| Formula | Case | Theory | Remark | Result |
|---|---|---|---|---|
| amorphous Ga-Zn oxide (Ga:Zn = 5:1) | Ga atom (bonded to 4 O; 2.90 Å from the defect) at interstitial H (charge +1; as a hydroxyl; nearest metals Ga at 2.4 Å, Ga at 2.5 Å, Ga at 2.9 Å, Ga at 3.0 Å and Ga at 3.0 Å) | HSE06 on r²SCAN geometries | such values missed their lab check; a learned potential made the glass | C_Q(⁷¹Ga) -16.1 MHz |
| a-InGaZnO (In:Ga:Zn = 2:3:1) | Ga atom (neighbours O at 1.83, 1.84 and 1.85 Å; H at 1.62 Å; nearest metal Ga at 3.19 Å; 1.62 Å from the defect) at an O vacancy holding one H (charge +1; as H on metal; the missing O was bonded to 2 In and 2 Ga; nearest metals Ga at 1.9 Å, In at 2.3 Å, Ga at 2.5 Å, In at 2.8 Å and Ga at 3.6 Å) | r2SCAN | such values missed their lab check; a learned potential made the glass | C_Q(⁷¹Ga) 3.1 MHz; η (EFG) 0.71 |
| amorphous Ga2O3 | Ga atom (bonded to 4 O; 3.12 Å from the defect) at interstitial H (charge -1; as a hydroxyl; nearest metals Ga at 2.5 Å, Ga at 2.6 Å, Ga at 3.1 Å, Ga at 3.1 Å and Ga at 3.2 Å) | LAK on r²SCAN geometries | such values missed their lab check; a learned potential made the glass; metals trap two of the electrons; includes a lasting rearrangement of the glass | C_Q(⁷¹Ga) -20.0 MHz |
| indium gallium oxide (amorphous, 1 In per 5 Ga) | Ga atom (bonded to 4 O; 3.69 Å from the defect) at interstitial H (charge +1; as a hydroxyl; nearest metals Ga at 2.4 Å, Ga at 2.5 Å, In at 2.5 Å, Ga at 2.7 Å and Ga at 3.3 Å) | r2SCAN | such values missed their lab check; a learned potential made the glass | C_Q(⁷¹Ga) 11.7 MHz; η (EFG) 0.70 |
| gallium zinc oxide (amorphous, 2 Ga per 1 Zn) | Ga atom (with a share of the trapped electrons; neighbours O at 1.79, 1.97 and 1.99 Å; nearest metal Ga at 2.44 Å; 1.23 Å from the defect) at an O vacancy (charge 0; the missing O was bonded to 2 Ga and 1 Zn; nearest metals Ga at 1.2 Å, Ga at 1.5 Å, Zn at 2.7 Å, Ga at 3.5 Å and Zn at 3.6 Å) | LAK on r²SCAN geometries | such values missed their lab check; a learned potential made the glass; includes a lasting rearrangement of the glass | C_Q(⁷¹Ga) -40.3 MHz; η (EFG) 0.06 |
| indium gallium oxide (amorphous, 1 In per 2 Ga) | Ga atom (bonded to 5 O; 3.53 Å from the defect) at interstitial H (charge +1; as a hydroxyl; nearest metals Ga at 2.4 Å, In at 2.6 Å, Ga at 3.1 Å, Ga at 3.2 Å and In at 3.2 Å) | r2SCAN | such values missed their lab check; a learned potential made the glass; includes a lasting rearrangement of the glass | C_Q(⁷¹Ga) -10.9 MHz; η (EFG) 0.28 |
| gallium zinc oxide (amorphous, 1 Ga per 1 Zn) | Ga atom (bonded to 4 O at 1.82 to 1.89 Å), pristine, quenched model 5 | r2SCAN | such values missed their lab check; a learned potential made the glass | C_Q(⁷¹Ga) 14.4 MHz; η (EFG) 0.64 |
| a-InGaZnO (In:Ga:Zn = 3:2:1) | Ga atom (bonded to 5 O; to 6 O without the defect; 3.54 Å from the defect) at interstitial H (charge -1; as H on metal; nearest metals Zn at 1.8 Å, In at 1.8 Å, In at 2.7 Å, Zn at 3.3 Å and Zn at 3.3 Å) | r2SCAN | such values missed their lab check; a learned potential made the glass; usually not the lowest form at this charge | C_Q(⁷¹Ga) -24.2 MHz; η (EFG) 0.46 |
| a-InGaZnO (In:Ga:Zn = 1:2:1) | Ga atom (bonded to 5 O at 1.85 to 2.15 Å), pristine, quenched model 7 | HSE06 on r²SCAN geometries | such values missed their lab check; a learned potential made the glass | C_Q(⁷¹Ga) -23.9 MHz |
| a-InGaZnO (In:Ga:Zn = 1:4:1) | Ga atom (bonded to 4 O; 3.18 Å from the defect) at an O vacancy (charge 0; the missing O was bonded to 2 Ga and 1 Zn; nearest metals Zn at 1.3 Å, Ga at 1.5 Å, Ga at 2.9 Å, Ga at 3.2 Å and Ga at 3.3 Å) | LAK on r²SCAN geometries | such values missed their lab check; a learned potential made the glass | C_Q(⁷¹Ga) 11.0 MHz |
| gallium zinc oxide (amorphous, 1 Ga per 2 Zn) | Ga atom (bonded to 4 O; 3.44 Å from the defect) at interstitial H (charge -1; as a hydroxyl; nearest metals Zn at 2.4 Å, Zn at 2.5 Å, Zn at 2.6 Å, Zn at 2.6 Å and Ga at 3.2 Å) | HSE06 on r²SCAN geometries | such values missed their lab check; a learned potential made the glass; metals trap two of the electrons, and in HSE06 such forms are almost never as stable as charge +1; includes a lasting rearrangement of the glass | C_Q(⁷¹Ga) 19.7 MHz |
| indium gallium oxide (amorphous, 2 In per 1 Ga) | Ga atom (bonded to 4 O; to 5 O without the defect; 2.29 Å from the defect) at an O vacancy (charge 0; the missing O was bonded to 3 In and 1 Ga; nearest metals In at 2.0 Å, In at 2.1 Å, In at 2.1 Å, Ga at 2.3 Å and Ga at 4.0 Å) | HSE06 on r²SCAN geometries | such values missed their lab check; a learned potential made the glass; it may ionize in a larger cell | C_Q(⁷¹Ga) 20.2 MHz |
| indium gallium oxide (amorphous, 1 In per 1 Ga) | Ga atom (bonded to 4 O; 3.64 Å from the defect) at an O vacancy holding one H (charge +1; as H on metal; the missing O was bonded to 2 In and 1 Ga; nearest metals Ga at 1.7 Å, In at 2.2 Å, In at 2.3 Å, In at 3.6 Å and In at 3.7 Å) | r2SCAN | such values missed their lab check; a learned potential made the glass; the sign means little, as η is near 1 | C_Q(⁷¹Ga) -19.0 MHz; η (EFG) 0.95 |
| amorphous InGaZnO4 | Ga atom (with a share of the trapped electrons; neighbours O at 1.84, 1.97 and 2.02 Å; nearest metal Zn at 2.58 Å; 1.48 Å from the defect) at an O vacancy with one H 2.3 Å away (charge -1; as H on metal; the missing O was bonded to 1 In and 2 Ga; the metals nearest to the vacant site are Ga at 1.5 Å, Zn at 1.6 Å, Zn at 2.3 Å, Ga at 2.5 Å and Ga at 3.0 Å) | LAK on r²SCAN geometries | such values missed their lab check; a learned potential made the glass; metals trap two of the electrons, and in HSE06 such forms are almost never as stable as charge +1 | C_Q(⁷¹Ga) -30.9 MHz; η (EFG) 0.53 |
| a-InGaZnO (In:Ga:Zn = 2:1:3) | Ga atom (bonded to 4 O; 3.88 Å from the defect) at an O vacancy (charge +2; the missing O was bonded to 2 In and 2 Zn; nearest metals In at 2.4 Å, In at 2.4 Å, Zn at 2.6 Å, Zn at 3.4 Å and Zn at 3.5 Å) | HSE06 on r²SCAN geometries | such values missed their lab check; a learned potential made the glass; the sign means little, as η is near 1 | C_Q(⁷¹Ga) -14.9 MHz |
| amorphous In-Ga-Zn oxide (In:Ga:Zn = 2:1:1) | Ga atom (with a share of the trapped electrons; neighbours O at 1.86, 1.88 and 2.03 Å; nearest metal Ga at 2.48 Å; 1.64 Å from the defect) at an O vacancy holding one H (charge -1; as H on metal; the missing O was bonded to 1 In, 2 Ga and 1 Zn; nearest metals Ga at 1.6 Å, Ga at 1.6 Å, Zn at 2.1 Å, In at 2.1 Å and In at 3.7 Å) | HSE06 on r²SCAN geometries | such values missed their lab check; a learned potential made the glass; it may ionize in a larger cell; metals trap two of the electrons, and in HSE06 such forms are almost never as stable as charge +1 | C_Q(⁷¹Ga) -23.6 MHz; η (EFG) 0.74 |
| amorphous In-Ga-Zn oxide (In:Ga:Zn = 1:1:2) | Ga atom (bonded to 4 O; 3.59 Å from the defect) at interstitial H (charge -1; as H on metal; nearest metals Ga at 1.6 Å, In at 2.2 Å, Zn at 2.6 Å, Zn at 2.7 Å and Ga at 3.6 Å) | HSE06 on r²SCAN geometries | such values missed their lab check; a learned potential made the glass; usually not the lowest form at this charge; includes a lasting rearrangement of the glass | C_Q(⁷¹Ga) -11.2 MHz |
| a-InGaZnO (In:Ga:Zn = 3:1:2) | Ga atom (bonded to 4 O; 2.86 Å from the defect) at an O vacancy (charge 0; the missing O was bonded to 3 In and 1 Ga; nearest metals In at 1.9 Å, In at 2.1 Å, In at 2.3 Å, Ga at 2.9 Å and Zn at 3.3 Å) | r2SCAN | such values missed their lab check; a learned potential made the glass | C_Q(⁷¹Ga) 27.9 MHz; η (EFG) 0.45 |